First-principles data

## Pd5Ag2As (space group I4/mmm)
SCAN+rVV10 results
computed band gap: 0.00 eV

## ScTa₂In₃ (space group Cmmm)
PET-MAD-S 1.6 (machine-learned potential) results
volume: 20.3 Å³/atom

## Zr₃CrSe₆ (space group R3̄)
PET-OMat-S (machine-learned potential) results
elastic constant C44: 47.54 GPa
Poisson's ratio (Hill average): 0.165
longitudinal speed of sound in a polycrystal: 4.159 km/s
transverse speed of sound in a polycrystal: 2.634 km/s
elastic Debye temperature: 306.1 K

## GaAl₄As₅ (space group I4̄m2)
HSE06 results
computed band gap: 2.07 eV

## MgHgGe₂As₄ (space group I4̄)
PBEsol results
volume: 24.9 Å³/atom

## Zr3NiO (space group Cmcm), -3% biaxial strain in the (001) plane, other dimensions held
PET-MAD-S 1.6 (machine-learned potential) results
energy relative to the unstrained cell: 32.51 meV/atom
mean in-plane stress, positive in tension: -11.43 GPa

## InGa₃AlSb₅ (space group Cm)
PET-MAD-S 1.6 (machine-learned potential) results
lowest optical phonon at the zone centre (negative if imaginary): 29.30 cm⁻¹

## Nb₅CN₄ (space group R3̄m)
PET-OMat-S (machine-learned potential) results
shear modulus (Hill average): 103.4 GPa
Young's modulus (Hill average): 275.6 GPa
elastic constant C11: 407.3 GPa
elastic constant C12: 184.2 GPa
elastic constant C13: 231.3 GPa
elastic constant C33: 369.8 GPa

## Hf₂VMoN₂ (space group Amm2)
PET-OMat-S (machine-learned potential) results
remark: without LO-TO splitting
highest zone-center phonon frequency: 594 cm-1

## Cs₂SiH₆ (space group Fm3̄m), +2% uniaxial deformation along [001]
MS2 results
energy relative to the unstrained cell: 0.172 meV/atom
uniaxial stress, positive in tension: 0.436 GPa

## PtCu₅ (space group P2/m)
PBEsol results
density: 11.75 g/cm³
mean distance to the nearest neighbour: 2.509 Å
lattice constant a: 4.358 Å
lattice constant b: 2.671 Å
lattice constant c: 6.231 Å
β of the conventional cell: 92.50 °

## Co₃Ir₂Si₅ (space group P4/mmm)
r²SCAN results
formation energy: -0.31 eV/atom